1. CaYAgCu (No. 216), Pb_Ag, substitution level 1/8: hybrid DFT (HSE06) electronic DOS in a window of about ±0.4 eV centered on the Fermi energy 0.584 states/eV per atom
2. ordered W0.75Mo0.25 (No. 12): vdW-DF3-opt2 electronic DOS in a window of about ±0.4 eV centered on the Fermi energy 0.538 states/eV per atom
3. Mg2RhAl4Ge2 (No. 12), neutral Rh_i, 36 atoms/cell: DFT (r2SCAN) electronic DOS in a window of about ±0.4 eV centered on the Fermi energy 0.180 states/eV per atom
4. RhNi2Pt2 (No. 12): DFT-PBEsol (remark: doubtful: the average over energy may be far from the value at the Fermi level itself, and can even change the other way) electronic DOS in a window of about ±0.4 eV centered on the Fermi energy 1.582 states/eV per atom
5. Ti2AlN (No. 194), Rh_Al, 25% Rh-doped: hybrid DFT (HSE06) electronic DOS in a window of about ±0.4 eV centered on the Fermi energy 0.385 states/eV per atom
6. Y3Zn2Al7 (No. 166): r2SCAN+SOC (remark: doubtful) electronic DOS in a window of about ±0.4 eV centered on the Fermi energy 0.313 states/eV per atom
7. Ta2V3Mo (R-3m), Cr substituting for V, 1 in 12: DFT-PBEsol (remark: doubtful: the average over energy may be far from the value at the Fermi level itself, and can even change the other way) electronic DOS in a window of about ±0.4 eV centered on the Fermi energy 0.638 states/eV per atom
8. MgY2Cu2 (P4/mbm), neutral Y interstitial, 30-atom cell: HISS electronic DOS in a window of about ±0.4 eV centered on the Fermi energy 0.564 states/eV per atom
9. Zr3Ga3Al (No. 12): hybrid DFT (HSE06) electronic DOS in a window of about ±0.4 eV centered on the Fermi energy 0.384 states/eV per atom
10. Ti2MoBi (No. 123), Ta_Ti, substitution level 1/16: DFT-PBEsol electronic DOS in a window of about ±0.4 eV centered on the Fermi energy 0.767 states/eV per atom
11. Pd2CuSn (P4/mmm): r2SCAN+D3(BJ) electronic DOS in a window of about ±0.4 eV centered on the Fermi energy 0.449 states/eV per atom
12. Ti4CrCN4 (No. 160), Pb_Ti (site 2 of 4), substitution level 1/16: DFT (r2SCAN) electronic DOS in a window of about ±0.4 eV centered on the Fermi energy 0.348 states/eV per atom, electron spin polarization in an energy window around EF -4.54 %, net spin magnetization integrated over the cell 10.01 Bohr magnetons, maximum local spin moment 2.442 Bohr magnetons
13. Zr5Te6 (No. 164), I_Te (site 1 of 3), substitution level 1/18: DFT (r2SCAN) electronic DOS in a window of about ±0.4 eV centered on the Fermi energy 0.576 states/eV per atom
14. Pt2NiCuAl6 (No. 8), Au_Pt (next to 8 Al, 2 Cu and 1 Pt), substitution level 1/6: HISS electronic DOS in a window of about ±0.4 eV centered on the Fermi energy 0.152 states/eV per atom
15. delta′-Ti2N (No. 141), Rh_Ti, substitution level 1/20: r2SCAN+D3(BJ)-ATM electronic DOS in a window of about ±0.4 eV centered on the Fermi energy 0.545 states/eV per atom
16. Pt3Ni2CuAl6 (No. 65): hybrid DFT (HSE06) electronic DOS in a window of about ±0.4 eV centered on the Fermi energy 0.266 states/eV per atom
17. Zr3Ru2Si4 (C2/m), neutral H interstitial, 27-atom cell: HSE03 electronic DOS in a window of about ±0.4 eV centered on the Fermi energy 0.411 states/eV per atom
18. Zr5RuSb3 (No. 193), neutral V_Ru, 36 atoms/cell: hybrid DFT (HSE06) electronic DOS in a window of about ±0.4 eV centered on the Fermi energy 0.571 states/eV per atom
19. Ge15C (P1), neutral F interstitial, 32-atom cell: GFN1-xTB (tight binding) electronic DOS in a window of about ±0.4 eV centered on the Fermi energy 0.187 states/eV per atom
20. Pd2CuAgBr12 (No. 12): vdW-DF2 electronic DOS in a window of about ±0.4 eV centered on the Fermi energy 0.527 states/eV per atom
21. TaSi2 (No. 151), Ge_Ta, substitution level 1/9: DFT (r2SCAN) (remark: doubtful: the average over energy may be far from the value at the Fermi level itself, and can even change the other way) electronic DOS in a window of about ±0.4 eV centered on the Fermi energy 0.279 states/eV per atom
22. Pd2B (No. 58), Ni_Pd, 6.25% Ni-doped: r2SCAN+SOC electronic DOS in a window of about ±0.4 eV centered on the Fermi energy 0.262 states/eV per atom
23. MgCu9In2 (No. 12), neutral In_Cu (site 3 of 3), 36 atoms/cell: DFT-PBEsol (remark: doubtful: it relaxed to a cell whose proportions differ from the given one's by over 8%) electronic DOS in a window of about ±0.4 eV centered on the Fermi energy 0.365 states/eV per atom
24. Mg14ZnGa (P-6m2), neutral Mg vacancy (next to 1 Ga, 10 Mg and 1 Zn), 48-atom cell: hybrid DFT (HSE06) (remark: doubtful) electronic DOS in a window of about ±0.4 eV centered on the Fermi energy 0.309 states/eV per atom
25. MgGa6Al (No. 123), neutral V_Al, 32 atoms/cell: hybrid DFT (HSE06) electronic DOS in a window of about ±0.4 eV centered on the Fermi energy 0.326 states/eV per atom
26. ZrS (P4/nmm), Na substituting for Zr, 1 in 16: r2SCAN+SOC electronic DOS in a window of about ±0.4 eV centered on the Fermi energy 0.515 states/eV per atom
27. YCu3P2 (No. 164): hybrid DFT (HSE06) electronic DOS in a window of about ±0.4 eV centered on the Fermi energy 0.044 states/eV per atom
28. ScPtGe (No. 62), Au_Pt, substitution level 1/8: hybrid DFT (HSE06) electronic DOS in a window of about ±0.4 eV centered on the Fermi energy 0.286 states/eV per atom
29. MnP-type NiSi (Pnma): hybrid DFT (HSE06) electronic DOS in a window of about ±0.4 eV centered on the Fermi energy 0.204 states/eV per atom, polycrystalline shear modulus in the Voigt-Reuss-Hill approximation 53.16 GPa, Young's modulus (Voigt–Reuss–Hill average) 144.2 GPa, Poisson's ratio (Hill) 0.356, speed of sound (longitudinal, polycrystalline) 6.243 km/s, S-wave velocity of the polycrystalline material 2.951 km/s; vs experimental value: NiSi (Pnma): Young's modulus 132 GPa (average in polycrystalline thin film)
30. FeIr6Pt (P4/mmm), neutral Ir vacancy (next to 8 Ir and 4 Pt), 32-atom cell: optB86b-vdW electronic DOS in a window of about ±0.4 eV centered on the Fermi energy 1.187 states/eV per atom, electron spin polarization in an energy window around EF 9.96 %, net spin magnetization integrated over the cell 9.298 Bohr magnetons, maximum local spin moment 2.416 Bohr magnetons
31. NiAs-type AlAs (P63/mmc), Ge substituting for Al, 1 in 24: DFT-PBEsol electronic DOS in a window of about ±0.4 eV centered on the Fermi energy 0.258 states/eV per atom
32. Y3RuAu2 (No. 123), neutral V_Au, 24 atoms/cell: DFT (r2SCAN) electronic DOS in a window of about ±0.4 eV centered on the Fermi energy 0.561 states/eV per atom